Simulation summary

| Formula | System | Theory | Remark | Result |
|---|---|---|---|---|
| m-ZrO2 (-111) slab in vacuum (P21/c, 5 cation layers) | peroxide-type oxygen adsorption on both sides, 4 O per side per 44 Å² cell | PBEsol on r2SCAN+rVV10 geometries | not checked against measurements | surface energy (mean of both faces, relative to the crystal and free O2 at 0 K) 1.75 J/m²; energy relative to the bulk monoclinic (P21/c) phase and free O2 at 0 K 485.6 meV per cation; energy change from the bare film (per O added as a peroxide, taking up O2, negative if favorable) 0.465 eV; magnitude of the difference between its faces' vacuum levels 0.00 eV |
| polar o-phase (Pca21) Hf0.5Zr0.5O2 (011) film with 12 layers of metal ions and vacuum on both sides | polarized along c, alternating planes of hafnium and zirconium, F⁻ attached to the positive face and fluorine substituted for oxygen on the negative face, 1 of each per 37 Å² | one-shot HSE06 on r2SCAN+rVV10 orbitals and geometries | not checked against measurements | surface energy (mean of both faces, relative to the crystal and free HF and H2O at 0 K) 0.86 J/m²; energy relative to the bulk monoclinic (P21/c) phase and free HF and H2O at 0 K 234.0 meV per cation; energy of the crystal that it was cut from relative to the bulk monoclinic (P21/c) phase 66.1 meV per cation |